* NV6Zn2 (space group P4/mmm, tetragonal), in the Ni6Zn2N lattice: LDA density of states N(E) averaged over approximately EF ± 0.2 eV 0.765 states/eV per atom
* AuMoPt (space group Cmmm, orthorhombic): BEEF-vdW density of states N(E) averaged over approximately EF ± 0.2 eV 0.751 states/eV per atom
* Co2Mg2Pb (space group P4/mbm, tetragonal): TASK density of states N(E) averaged over approximately EF ± 0.2 eV 0.717 states/eV per atom, spin polarization near EF -52.85 %, maximum local spin moment 1.484 μB
* Pd3S5Se (space group R3, rhombohedral), (0001)-plane biaxial strain: -2%: rev-vdW-DF2 density of states N(E) averaged over approximately EF ± 0.2 eV 0.349 states/eV per atom, strain energy Es 7.813 meV per atom, half-trace of the in-plane stress tensor (compression negative) -3.550 GPa
* ReS4V (space group Cm, monoclinic), under an applied pressure of 4 GPa: HSEsol (remark: doubtful: differences from other cells or methods may come from unequal k-meshes, smearings or other settings) density of states N(E) averaged over approximately EF ± 0.2 eV 0.290 states/eV per atom
* CGaZr2 (space group P63/mmc, hexagonal): MS-PBEl density of states N(E) averaged over approximately EF ± 0.2 eV 0.338 states/eV per atom
* Nb2Ru3IrCo2 (space group Pmm2), at 15 GPa: PBEsol density of states N(E) averaged over approximately EF ± 0.2 eV 0.905 states/eV per atom
* cobalt monosulfide (CoS) (space group P42/mmc, tetragonal): MS0 density of states N(E) averaged over approximately EF ± 0.2 eV 0.803 states/eV per atom, mean Fermi speed 2.930 10⁵ m/s
* MoSi2-type PdTi2, +2.25% [100]/[001] shear strain: LDA (VWN) density of states N(E) averaged over approximately EF ± 0.2 eV 0.658 states/eV per atom, mean Fermi speed 4.044 10⁵ m/s
* SrZn6 (space group P4/mmm, tetragonal): rMS-RPBEl density of states N(E) averaged over approximately EF ± 0.2 eV 0.500 states/eV per atom
* As4Te3 (space group R-3m, rhombohedral), (0001)-plane biaxial strain: -0.8%: OFR2 (remark: doubtful) density of states N(E) averaged over approximately EF ± 0.2 eV 0.104 states/eV per atom
* Al5Co4Pt (space group P4/mmm, tetragonal), (001)-plane biaxial strain: +0.8%: SG4 density of states N(E) averaged over approximately EF ± 0.2 eV 0.410 states/eV per atom, strain energy Es 1.271 meV per atom, half-trace of the in-plane stress tensor (compression negative) 2.122 GPa